Crystal & Case & Functional & Remark & Result \\
\hline
a-HfO2 with a surface OH coverage of 6.7 per nm² & tetrakis(dimethylamido)hafnium adsorbed on a full inhibitor layer of methoxytrimethylsilane (bound by SiMe3(OMe) + H* → SiC3H9* + CH4O; 2.5 per nm²), 1.19 nm² periodic slab model & transition-state theory on ωB97M-V//r2SCAN+rVV10 & not checked against measurements; one patch of a glass that a learned potential made; with estimated vibrations & Arrhenius activation energy of molecular desorption (250 °C) 0.94 eV; log10 of the rate constant of molecular desorption in s⁻¹ (150 °C) 7.9; log10 of the rate constant of molecular desorption in s⁻¹ (250 °C) 10.1; log10 of the rate constant of molecular desorption in s⁻¹ (350 °C) 11.5 \\
bare Ru(0001) slab & RuO4 adsorbed on a full inhibitor layer of thiophene (bound by thiophene → C4H4S*; 2.5 per nm²), 1.57 nm² periodic slab model & transition-state theory on r2SCAN+rVV10 & not checked against measurements; with estimated vibrations & Arrhenius activation energy of molecular desorption (250 °C) 2.98 eV; log10 of the prefactor of molecular desorption in s⁻¹ (250 °C) 17.7; log10 of the rate constant of molecular desorption in s⁻¹ (150 °C) -17.8; log10 of the rate constant of molecular desorption in s⁻¹ (250 °C) -11.0; log10 of the rate constant of molecular desorption in s⁻¹ (350 °C) -6.4 \\
a-SiO2 with a surface OH coverage of 4.1 per nm² & tricarbonyl(trimethylenemethane)ruthenium adsorbed on a full inhibitor layer of (tert-butyl)(dimethylamino)dimethylsilane (bound by SiMe2(tBu)(NMe2) + H* → SiC6H15* + C2H7N; 2.1 per nm²), 1.45 nm² periodic slab model & transition-state theory on ωB97M-V//r2SCAN+rVV10 & not checked against measurements; one patch of a glass that a learned potential made; the slab has a lower form; with estimated vibrations & Arrhenius activation energy of molecular desorption (250 °C) 0.62 eV; log10 of the rate constant of molecular desorption in s⁻¹ (150 °C) 10.1; log10 of the rate constant of molecular desorption in s⁻¹ (250 °C) 11.5; log10 of the rate constant of molecular desorption in s⁻¹ (350 °C) 12.5 \\
bare W(110) slab & pentakis(dimethylamido)tantalum adsorbed, 1.13 nm² periodic slab model & transition-state theory on r2SCAN+rVV10 & the adsorbed molecule has a nearly broken bond & Arrhenius activation energy of molecular desorption (250 °C) 2.68 eV; log10 of the prefactor of molecular desorption in s⁻¹ (250 °C) 22.4; log10 of the rate constant of molecular desorption in s⁻¹ (150 °C) -9.5; log10 of the rate constant of molecular desorption in s⁻¹ (250 °C) -3.4; log10 of the rate constant of molecular desorption in s⁻¹ (350 °C) 0.8; log10 of the rate constant of molecular desorption in s⁻¹ (450 °C) 3.7 \\
a-Si3N4 with 4.3 NH2/nm² and 4.3 NH/nm² & MoO2Cl2 adsorbed on a full inhibitor layer of butyltrihydroxysilane (bound by Si(nBu)(OH)3 + NH2* → SiC4H11O3* + NH3; 3.4 per nm²), less one molecule per cell,, 1.16 nm² periodic slab model & transition-state theory on optB88-vdW//r2SCAN+rVV10 & not checked against measurements; one patch of a glass that a learned potential made; the reference layer relaxed to a lower form; the slab has a lower form; with estimated vibrations & Arrhenius activation energy of molecular desorption (400 °C) 1.31 eV; log10 of the rate constant of molecular desorption in s⁻¹ (250 °C) 5.4; log10 of the rate constant of molecular desorption in s⁻¹ (400 °C) 8.3; log10 of the rate constant of molecular desorption in s⁻¹ (550 °C) 10.1 \\
TiN(111), with a full layer of O in the places of the next N, and H on one O in three & trimethoxy(propyl)silane adsorbed, 0.93 nm² cell & transition-state theory on r2SCAN+rVV10 & not checked against measurements; includes a surface proton's move & Arrhenius activation energy of molecular desorption (250 °C) 1.16 eV; log10 of the prefactor of molecular desorption in s⁻¹ (250 °C) 19.4; log10 of the rate constant of molecular desorption in s⁻¹ (150 °C) 5.5; log10 of the rate constant of molecular desorption in s⁻¹ (250 °C) 8.2; log10 of the rate constant of molecular desorption in s⁻¹ (350 °C) 10.0; log10 of the rate constant of molecular desorption in s⁻¹ (450 °C) 11.2 \\
bare Mo(110) & H2 adsorbed on a full inhibitor layer of 1,3-dimethylimidazol-2-ylidene (bound by IMe → C5H7N2* + ½ H2; 2.6 per nm²), 1.54 nm² cell & transition-state theory on optB88-vdW//r2SCAN+rVV10 & r2SCAN+rVV10 missed its lab check on layers' densities and losses & Arrhenius activation energy of molecular desorption (250 °C) 0.02 eV; log10 of the rate constant of molecular desorption in s⁻¹ (150 °C) 12.5; log10 of the rate constant of molecular desorption in s⁻¹ (250 °C) 12.5; log10 of the rate constant of molecular desorption in s⁻¹ (350 °C) 12.6; log10 of the rate constant of molecular desorption in s⁻¹ (450 °C) 12.6 \\
amorphous Al2O3 with 7.2 OH per nm² & MoOF4 adsorbed on a full inhibitor layer of (dimethylamino)trimethylsilane (bound by SiMe3(NMe2) + H* → SiC3H9* + C2H7N; 2.7 per nm²), 1.11 nm² cell & transition-state theory on HSE06-D3(BJ)//r2SCAN+rVV10 & not checked against measurements; one patch of a glass that a learned potential made; the slab has a lower form; with estimated vibrations & Arrhenius activation energy of molecular desorption (400 °C) 0.66 eV; log10 of the rate constant of molecular desorption in s⁻¹ (250 °C) 10.6; log10 of the rate constant of molecular desorption in s⁻¹ (400 °C) 12.1; log10 of the rate constant of molecular desorption in s⁻¹ (550 °C) 13.0 \\